Crystal & Symmetry & System & Functional & Remark & Result & experimental value \\
\hline
8-cation-layer α-Al$_{2}$O$_{3}$(01-12) slab (corundum, R-3c) in vacuum & - & Miller indices referred to a 4.8 × 4.8 × 13.0 Å cell, 1 HCl adsorbed per 24 Å² surface cell on each side & r²SCAN+rVV10 & not checked against measurements & surface energy per unit area (mean of both faces, relative to the crystal and free HCl at 0 K) 0.84 J/m²; energy relative to bulk corundum (α phase, R-3c) and isolated HCl at 0 K 159.5 meV per cation; ΔE$_{ads}$ per HCl vs. the bare slab (exothermic if negative) -2.043 eV & - \\
isolated slab with 8 metal-atom layers built from bulk P42/nmc ZrO$_{2}$ in the (112) orientation & - & hkl in the 3.6 × 3.6 × 5.2 Å cell setting, NH-for-O substitution at 1 per 37 Å² on each face & PBEsol on r²SCAN+rVV10 geometries & not checked against measurements; it may have no barrier to the lower form; only metastable & surface energy per unit area (mean of both faces, relative to the crystal and free NH3 and H2O at 0 K) 2.00 J/m²; formation energy relative to bulk monoclinic P21/c and gas-phase NH$_{3}$ and H$_{2}$O at 0 K 655.6 meV per cation; E(products) − E(reactants) per O replaced by NH when the bare slab reacts with NH$_{3}$ and liberates H$_{2}$O 0.945 eV & - \\
unsupported (001) thin film of brookite-phase TiO$_{2}$ with 6 cation layers & - & 1 oxygen per 50 Å² of each face exchanged for 2 fluorine apiece, indices for lattice parameters 9.2, 5.4 and 5.1 Å & r²SCAN+rVV10 & not checked against measurements & surface energy per unit area (mean of both faces, relative to the crystal and free HF and H2O at 0 K) 0.69 J/m²; oxygen-to-fluorine substitution energy of the bare film per O replaced by 2 F (reactant HF, byproduct H$_{2}$O, negative if favorable) -2.223 eV; absolute electrostatic potential energy difference between the vacuum regions on either side of the slab 0.00 eV; shift in bulk-based ionization potential from the bare-slab value (averaged over both surfaces) 0.31 eV & - \\
a free-standing (010) film of 6 cation layers cut from monoclinic (P21/c) Hf0.5Zr0.5O2 & - & Hf and Zr in alternate planes, with 1 × (O added as a peroxide) on each face per 27 Å² cell & PBEsol on r²SCAN+rVV10 geometries & not checked against measurements & surface energy per unit area (mean of both faces, relative to the crystal and free O2 at 0 K) 1.27 J/m²; relative energy (references: bulk monoclinic P21/c and free O$_{2}$, 0 K) 350.8 meV per cation; E$_{ads}$ per O bound as peroxide (vs. bare film + O$_{2}$, negative if favorable) -0.209 eV; absolute electrostatic potential energy difference between the vacuum regions on either side of the slab 0.01 eV & - \\
isolated slab of 6 cation layers cut parallel to the (100) plane of β-Ga$_{2}$O$_{3}$ (space group C2/m) & - & indices based on a 12.2 × 3.0 × 5.8 Å unit cell, 2×1 supercell, coverage of 1 H$_{2}$O per 35 Å² on each side & r²SCAN on r²SCAN+rVV10 geometries & the same calculation in r2SCAN+rVV10 missed its lab check & surface energy per unit area (mean of both faces, relative to the crystal and free H2O at 0 K) 0.37 J/m²; ΔE$_{ads}$ per H$_{2}$O vs. the bare slab (exothermic if negative) -0.662 eV & - \\
free-standing HfO$_{2}$ slab (parent phase: polar orthorhombic Pca21, orientation: (010), cation layers: 6) & - & polar axis [001], 1 added O (peroxo) per side per 26 Å² cell & HSE06 on r²SCAN+rVV10 geometries & not checked against measurements & surface energy per unit area (mean of both faces, relative to the crystal and free O2 at 0 K) 2.06 J/m²; relative energy (references: bulk monoclinic P21/c and free O$_{2}$, 0 K) 637.7 meV per cation; E$_{rel}$ of the parent crystal (reference: bulk monoclinic P21/c) 72.4 meV per cation; E$_{ads}$ per O bound as peroxide (vs. bare film + O$_{2}$, negative if favorable) 0.224 eV; absolute electrostatic potential energy difference between the vacuum regions on either side of the slab 0.00 eV; shift in bulk-based ionization potential from the bare-slab value (averaged over both surfaces) 0.00 eV & - \\
tetragonal Al$_{3}$V(211) surface & I4/mmm, #139 & outer planes as cut: Al/Al/Al/V at depths of 0.0/0.4/0.8/1.2 Å, axes: 3.8 × 3.8 × 8.3 Å & r²SCAN+rVV10//rev-vdW-DF2 & not checked against measurements & surface energy per unit area (at mid-range chemical potentials) 2.01 J/m² & - \\
Cu & Fm-3m & (210) surface, unreconstructed, vicinal to (110) & r²SCAN+rVV10 on rescaled PBEsol geometries & not checked against measurements & surface energy per unit area 2.18 J/m² & Cu (Fm-3m): mean surface energy 1.65 J/m² (solid-vapor) \\
free-standing wurtzite (P6_3mc) GaN(11-20) slab with 10 cation layers & - & pristine surfaces, 2D lattice optimized, areas of the initial as-cut cell & PBEsol on r²SCAN+rVV10 geometries & not checked against measurements & surface energy per unit area (mean of both faces) 1.86 J/m²; excess energy over wurtzite bulk (P63mc) 332.8 meV per cation; absolute electrostatic potential energy difference between the vacuum regions on either side of the slab 0.00 eV & - \\
NiSi$_{2}$(553) surface & - & fluorite structure, unreconstructed, terrace ending in a whole Si-Ni-Si layer, vicinal to (111), second lowest-energy edge termination in PBEsol at midway chemical potentials, whose least coordinated atom is Ni with 4 neighbours, with 1 fewer Si atom per period than the crystal and its terraces would have & r²SCAN+rVV10 on rescaled PBEsol geometries & not checked against measurements & surface energy per unit area (chemical potentials midway between the pure elements' limits) 1.54 J/m² & - \\
orthorhombic TiSi(110) surface & Pnma, #62 & outer planes as cut: Ti/Si/Si/Ti at depths of 0.0/0.4/0.7/1.1 Å, axes: 6.5 × 3.6 × 5.0 Å & rev-vdW-DF2 & not checked against measurements & surface energy per unit area 2.05 J/m² & - \\
hexagonal Co(11-28) surface & P6$_{3}$/mmc, #194 & off-cut from (0001), not reconstructed & LDA on rescaled PBEsol geometries & not checked against measurements & surface energy per unit area 3.27 J/m² & Co (Fm-3m): mean surface energy 2.282 J/m² (high temperature, near melting point) \\
free-standing (11-20) film of 3 cation layers cut from hexagonal (P-3m1) La2O3 & - & indexed with a = 3.9 Å, b = 3.9 Å, c = 6.1 Å, no adsorbates & r²SCAN+rVV10 & not checked against measurements & surface energy per unit area (mean of both faces) 1.28 J/m²; energy relative to the bulk hexagonal (P-3m1) phase 1103.7 meV per cation; absolute electrostatic potential energy difference between the vacuum regions on either side of the slab 0.01 eV & - \\
ScAl$_{3}$(243) surface & - & L12 structure, unreconstructed, vicinal to (111), lowest-energy edge termination in PBEsol at midway chemical potentials, whose least coordinated atom is Sc with 6 neighbours, with 0.33 more Sc atoms per period than the crystal and its terraces would have & r²SCAN+rVV10 on rescaled PBEsol geometries & not checked against measurements & surface energy per unit area (chemical potentials midway between the pure elements' limits) 1.70 J/m² & - \\
cubic Ir(354) surface & Fm-3m, #225 & off-cut from (111), not reconstructed & LDA on rescaled PBEsol geometries & not checked against measurements & surface energy per unit area 3.20 J/m² & - \\
cubic AlRu(210) surface & Pm-3m, #221 & off-axis (110), non-reconstructed, step termination of second-lowest PBEsol energy at midpoint μ, min. coordination 8 at Ru, Al deficiency of 0.5 atoms/period after accounting for bulk and terraces & PBEsol & not checked against measurements & surface energy per unit area (chemical potentials midway between the pure elements' limits) 3.47 J/m² & - \\
orthorhombic TiSi$_{2}$(111) surface & Fddd, #70 & outer planes as cut: Si/Ti/Ti/Si at depths of 0.0/0.3/1.3/1.6 Å, axes: 4.8 × 8.3 × 8.5 Å & r²SCAN+rVV10//rev-vdW-DF2 & not checked against measurements & surface energy per unit area (at mid-range chemical potentials) 2.37 J/m² & - \\
freestanding (110)-oriented film of rocksalt MgO (Fm-3m, 12 cation layers thick) & - & clean slab & r²SCAN+rVV10 & not checked against measurements & surface energy per unit area (mean of both faces) 2.71 J/m²; energy relative to the bulk rock salt (Fm-3m) phase 348.8 meV per cation; absolute electrostatic potential energy difference between the vacuum regions on either side of the slab 0.00 eV & - \\